Simulation summary

1. ordered SrHf0.5Zr0.5O3(001) surface (space group P21/c), film thickness 5.9 Å: r²SCAN+rVV10 ionization energy 5.2 eV
2. Al2BAs3 (space group P3m1), neutral As-on-Al antisite (site 2 of 2), 24-atom cell: HSE computed E_LUMO − E_HOMO 0.000 eV
3. ZnO (space group F-43m): PET-OMat-S (machine-learned potential) polycrystalline shear modulus in the Voigt-Reuss-Hill approximation 41.21 GPa, Young's modulus E in the Hill approximation 111.7 GPa, elastic stiffness c11 156.9 GPa, elastic stiffness c12 113.7 GPa, elastic stiffness c44 63.39 GPa [measured: ZnO (P63mc): shear modulus = 45.6 GPa (ceramic, pore-free), Young's modulus = 127 GPa]
4. Ba2ScTaS6(11-20) surface (space group R-3), film thickness 3.5 Å: HSE ionization energy 5.9 eV
5. zinc tin antimonide(001) surface (space group P-4m2), film thickness 14.1 Å: PBE+D3(BJ) (remark: doubtful: it includes the strain energy of another functional's geometry) specific surface energy 0.5 J m-2
6. ordered Ge0.5Si0.5SSe (space group C2), point defect Ge_Si^0, 30-site supercell, all Δμ = 0 relative to the elemental phases: DFT-LDA E_form 0.8 eV
7. ScGe2SbS5 (space group P3m1): DFT-LDA directionally averaged hole effective mass (harmonic mean) 0.495 m_e
8. SnSiGe2 (space group R3m): optB88-vdW mean density of states in a window of roughly ±0.4 eV centred on EF 0.083 states/eV per atom
9. iron monosilicide(10-10) surface (space group P63/mmc), film thickness 4.8 Å: GGA-PBE specific surface energy 1.6 J m-2
10. RbPb2AsBr2(11-20) surface (space group P-6m2), film thickness 8.6 Å: HSEsol conduction band minimum below the vacuum level 3.2 eV
11. NiAs-type CrTe (space group P63/mmc), (11-20) surface, 8.1 Å film: DFT-LDA mean density of states in a window of roughly ±0.4 eV centred on EF 0.787 states/eV per atom, spin polarisation in the vicinity of the Fermi level 24.96 %, largest local magnetic moment (spin contribution) 3.328 Bohr magnetons
12. BaSr3In2Ta2O12 (space group I4mm): MACE-MPA-0 (machine-learned potential) formation energy -2.8 eV atom⁻¹
13. Hf4TiCN4 (space group Cm), point defect v_N^0 (site 1 of 4), 30-site supercell, all Δμ = 0 relative to the elemental phases: MACE-MPA-0 (machine-learned potential) E_form 3.3 eV
14. PtCuNi (space group F-43m), point defect v_Pt^0, 24-site supercell, all Δμ = 0 relative to the elemental phases: rSCAN (remark: doubtful: it includes the strain energy of another functional's geometry) E_form -0.5 eV
15. tin monoxide (space group Pnma), two-dimensional structure, 2-layer stack: DFT-LDA ionization energy 5.4 eV [measured: SnO (P4/nmm): ionisation energy = 4.65 eV (film, p-type, measured in air, photoelectron spectroscopy in air)]
16. aluminum phosphate(001) surface (space group P21), film thickness 4.5 Å: PBE+D3(BJ) conduction band minimum below the vacuum level 2.8 eV